compound; space group; system; functional; remark; ΔE_sub [eV]
In2PSb; P3m1; Ge incorporated on the P sublattice (Ge_P), substituted fraction x = 1/9; AM05; doubtful: it includes the strain energy of another functional's geometry; 0.6
Y2CoAg; P4/mmm; Al incorporated on the Co sublattice (Al_Co), substituted fraction x = 1/8; PBEsol; -; -0.5
Cd4S3Se; P-4m2; Bi incorporated on the Cd sublattice (Bi_Cd) (next to 2 S and 2 Se), substituted fraction x = 1/16; vdW-DF-C09; -; 2.1
In2Al4N5As; P3m1; Ga incorporated on the In sublattice (Ga_In) (site 1 of 2), substituted fraction x = 1/6; r2SCAN+SOC; -; -1.3
TiWPt2Al4; Pmm2; Pb incorporated on the Al sublattice (Pb_Al) (site 2 of 4), substituted fraction x = 1/16; r2SCAN; -; 2.7
Cd2Zn4S5Se; Pm; Al incorporated on the Cd sublattice (Al_Cd) (next to 3 S and 1 Se), substituted fraction x = 1/4; PET-OMat-S (machine-learned potential); -; 0.0
AgCu4Bi; F-43m; Ni incorporated on the Cu sublattice (Ni_Cu), substituted fraction x = 1/16; HSE06; -; 0.3
Mg2TaN3; C2/m; Zr incorporated on the Ta sublattice (Zr_Ta), substituted fraction x = 1/6; r2SCAN; -; 0.8
half-Heusler TiPtGe; F-43m; vanadium incorporated on the Ti sublattice, substituted fraction x = 1/8; HSE06; doubtful: it includes the strain energy of another functional's geometry; 1.5
In2Bi2Te5; P-3m1; Pb incorporated on the In sublattice (Pb_In), substituted fraction x = 1/8; rVV10; -; -0.1
CdHg2Te3; Pmm2; I incorporated on the Te sublattice (I_Te) (site 2 of 4), substituted fraction x = 1/12; LDA; doubtful: it includes the strain energy of another functional's geometry; -0.1
rhombohedral Sb; R-3m; Ti substituting for Sb, 1 in 32; BEEF-vdW; doubtful: it includes the strain energy of another functional's geometry; 1.1
Y5Ir3; Cc; Lu incorporated on the Y sublattice (Lu_Y) (5-fold site), substituted fraction x = 1/20; PET-OMAD-S (machine-learned potential); -; 0.0
Y2Cr2C3; C2/m; N substituting for C (3-fold site), 1 in 12; HSE06; -; -1.3
LiAgGa2Se4; I-4; I substituting for Se, 1 in 20; r2SCAN+D3(BJ); -; 1.7
CuBO2; I-42d; Pb incorporated on the B sublattice (Pb_B), substituted fraction x = 1/10; r2SCAN+rVV10; -; 5.5
PtCu; Pmc21; Pd incorporated on the Pt sublattice (Pd_Pt) (next to 9 Cu and 3 Pt), substituted fraction x = 1/12; PBEsol; -; 0.0
Rh2NiInB; P2/m; Se incorporated on the B sublattice (Se_B), substituted fraction x = 1/6; PET-OMAD-S (machine-learned potential); -; 2.0
Hf8C3N2; C2/m; Se substituting for C (site 2 of 2), 1 in 6; rev-vdW-DF2; doubtful: it includes the strain energy of another functional's geometry; 3.0
K2TiNbO6; P4mm; Bi incorporated on the Ti sublattice (Bi_Ti), substituted fraction x = 1/4; r2SCAN+rVV10; -; 6.1
MnFe; P-6m2; Cr substituting for Fe, 1 in 18; HSE06; -; -0.4
ZB InAs; -; Pt incorporated on the In sublattice (Pt_In), substituted fraction x = 1/16; SevenNet-l3i5 (machine-learned potential); -; 0.7
Sc3NiZn2; C2/m; Pt substituting for Ni, 1 in 4; r2SCAN; -; -1.9
Cu2Ga2STe3; C2; Hg incorporated on the Cu sublattice (Hg_Cu), substituted fraction x = 1/8; PET-OMat-S+D3(BJ) (machine-learned potential); -; 0.7
Cu11Ga3; Pm; In substituting for Ga (site 1 of 2), 1 in 6; rVV10; doubtful: it includes the strain energy of another functional's geometry; 0.6
Cs2NaLiTe2; P-4m2; Br substituting for Te, 1 in 8; LAK; doubtful: it includes the strain energy of another functional's geometry; 0.4
6R-TaS2; -; Ge incorporated on the S sublattice (Ge_S) (site 3 of 4), substituted fraction x = 1/16; rVV10; -; 3.2
V2Si2O7; C2/m; Ga incorporated on the Si sublattice (Ga_Si), substituted fraction x = 1/6; GAM; doubtful: it includes the strain energy of another functional's geometry; 2.9
Mg7YZn5; C2; Ga incorporated on the Zn sublattice (Ga_Zn) (12-fold site), substituted fraction x = 1/10; PET-OMat-S (machine-learned potential); -; -0.2
W4Ni3; P1; Ti incorporated on the W sublattice (Ti_W) (site 2 of 4), substituted fraction x = 1/16; r2SCAN; doubtful: the cells may differ in a second way, such as a distortion that only some of them made, so their differences needn't come from the stated change; -0.8
LaPd2F8; C2/m; Ni incorporated on the Pd sublattice (Ni_Pd), substituted fraction x = 1/6; PBEsol; doubtful: the cells may be in different spin or electronic states, so their differences needn't come from the stated change; -0.9
Cd3STe2; P1; Sb substituting for Te (site 2 of 4), 1 in 8; r2SCAN; -; 1.7